Crystal & Space group & Theory & Result \\
\hline
MoPd$_6$Sn & P4/mmm, #123 & r2SCAN & molybdenum 4d occupation number per atom 5.0; centroid of the occupied Mo 4d PDOS (E$_F$ = 0) -2.85 eV; palladium 4d occupation number per atom 9.3; centroid of the occupied Pd 4d PDOS (E$_F$ = 0) -3.29 eV; tin 5s occupation number per atom 1.4; centroid of the occupied Sn 5s PDOS (E$_F$ = 0) -8.02 eV \\
CuMn$_2$CrO$_6$ & P1, #1 & r2SCAN+U & copper 3d occupation number per atom 9.2; copper 3d band centre (filled states only, valence band top at zero) -4.03 eV; manganese 3d occupation number per atom 4.8; manganese 3d band centre (filled states only, valence band top at zero) -4.65 eV; chromium 3d occupation number per atom 4.1; chromium 3d band centre (filled states only, valence band top at zero) -2.75 eV \\
YPdCuGa2 & I-4m2 & r2SCAN & yttrium 4d occupation number per atom 1.9; centroid of the occupied Y 4d PDOS (E$_F$ = 0) -2.28 eV; palladium 4d occupation number per atom 9.3; centroid of the occupied Pd 4d PDOS (E$_F$ = 0) -3.50 eV; copper 3d occupation number per atom 9.7; centroid of the occupied Cu 3d PDOS (E$_F$ = 0) -3.17 eV \\
Hf$_2$Fe$_9$Al$_8$ & R-3m, #166 & r2SCAN & hafnium 5d occupation number per atom 3.2; centroid of the occupied Hf 5d PDOS (E$_F$ = 0) -2.49 eV; iron 3d occupation number per atom 6.8; centroid of the occupied Fe 3d PDOS (E$_F$ = 0) -2.49 eV; aluminum 3p occupation number per atom 2.4; centroid of the occupied Al 3p PDOS (E$_F$ = 0) -3.58 eV \\
Rb$_2$HfCl$_4$F$_2$ & C2/m, #12 & r2SCAN+rVV10 & rubidium 4p occupation number per atom 6.0; rubidium 4p band centre (filled states only, valence band top at zero) -8.23 eV; hafnium 5d occupation number per atom 1.8; hafnium 5d band centre (filled states only, valence band top at zero) -2.67 eV; chlorine 3p occupation number per atom 5.5; chlorine 3p band centre (filled states only, valence band top at zero) -1.16 eV \\
CaRu2P2 & I4/mmm & r2SCAN & ruthenium 4d occupation number per atom 7.5; centroid of the occupied Ru 4d PDOS (E$_F$ = 0) -3.13 eV; phosphorus 3p occupation number per atom 3.5; centroid of the occupied P 3p PDOS (E$_F$ = 0) -5.07 eV \\
CuNiCo4Se8 & F-43m & r2SCAN & copper 3d occupation number per atom 9.6; centroid of the occupied Cu 3d PDOS (E$_F$ = 0) -2.89 eV; nickel 3d occupation number per atom 8.8; centroid of the occupied Ni 3d PDOS (E$_F$ = 0) -1.67 eV; cobalt 3d occupation number per atom 7.8; centroid of the occupied Co 3d PDOS (E$_F$ = 0) -1.81 eV \\
Mn$_2$Pt$_9$Sb & P4/mmm, #123 & r2SCAN & manganese 3d occupation number per atom 5.5; centroid of the occupied Mn 3d PDOS (E$_F$ = 0) -2.85 eV; platinum 5d occupation number per atom 9.0; centroid of the occupied Pt 5d PDOS (E$_F$ = 0) -3.44 eV; antimony 5s occupation number per atom 1.7; centroid of the occupied Sb 5s PDOS (E$_F$ = 0) -10.07 eV \\
ScFe2B6 & Immm & r2SCAN & scandium 3d occupation number per atom 1.7; centroid of the occupied Sc 3d PDOS (E$_F$ = 0) -3.50 eV; iron 3d occupation number per atom 6.8; centroid of the occupied Fe 3d PDOS (E$_F$ = 0) -3.15 eV; boron 2p occupation number per atom 2.6; centroid of the occupied B 2p PDOS (E$_F$ = 0) -5.71 eV \\
La$_2$NiCu$_3$Sn$_4$ & P-4m2, #115 & r2SCAN & lanthanum 5d occupation number per atom 2.2; centroid of the occupied La 5d PDOS (E$_F$ = 0) -2.29 eV; lanthanum 4f occupation number per atom 0.2; centroid of the occupied La 4f PDOS (E$_F$ = 0) -1.62 eV; nickel 3d occupation number per atom 8.9; centroid of the occupied Ni 3d PDOS (E$_F$ = 0) -1.53 eV \\
Sc$_4$SnGeC & Cmcm, #63 & r2SCAN & germanium 4s occupation number per atom 1.5; centroid of the occupied Ge 4s PDOS (E$_F$ = 0) -8.41 eV; germanium 4p occupation number per atom 3.5; centroid of the occupied Ge 4p PDOS (E$_F$ = 0) -2.12 eV; carbon 2p occupation number per atom 3.5; centroid of the occupied C 2p PDOS (E$_F$ = 0) -2.95 eV \\
CoRuIr$_2$O$_8$ & Cmmm, #65 & r2SCAN+U & oxygen 2p occupation number per atom 4.9; centroid of the occupied O 2p PDOS (E$_F$ = 0) -4.77 eV \\
Cs$_4$Th$_2$(P$_2$S$_6$)$_3$ & P-1, #2 & r2SCAN+rVV10 & cesium 5p occupation number per atom 6.0; cesium 5p band centre (filled states only, valence band top at zero) -7.26 eV; thorium 6d occupation number per atom 2.2; thorium 5f occupation number per atom 0.6; thorium 5f band centre (filled states only, valence band top at zero) -1.38 eV; phosphorus 3p occupation number per atom 2.9 \\
La$_2$AlTe & Cmcm, #63 & r2SCAN+rVV10 & lanthanum 5d occupation number per atom 2.1; centroid of the occupied La 5d PDOS (E$_F$ = 0) -2.01 eV; lanthanum 4f occupation number per atom 0.1; centroid of the occupied La 4f PDOS (E$_F$ = 0) -1.74 eV; aluminum 3p occupation number per atom 2.3; centroid of the occupied Al 3p PDOS (E$_F$ = 0) -1.27 eV \\
paraelectric hexagonal yttrium manganite & - & r2SCAN+U & yttrium 4d occupation number per atom 1.1; yttrium 4d band centre (filled states only, valence band top at zero) -3.72 eV; manganese 3d occupation number per atom 4.9; manganese 3d band centre (filled states only, valence band top at zero) -3.47 eV; oxygen 2p occupation number per atom 5.0; oxygen 2p band centre (filled states only, valence band top at zero) -3.05 eV \\
Gd$_3$BiO$_7$ & Cmcm, #63 & r2SCAN & gadolinium 5d occupation number per atom 1.1; gadolinium 5d band centre (filled states only, valence band top at zero) -2.48 eV; gadolinium 4f occupation number per atom 7.1; gadolinium 4f band centre (filled states only, valence band top at zero) -2.46 eV; bismuth 6s occupation number per atom 1.0; bismuth 6s band centre (filled states only, valence band top at zero) -9.07 eV \\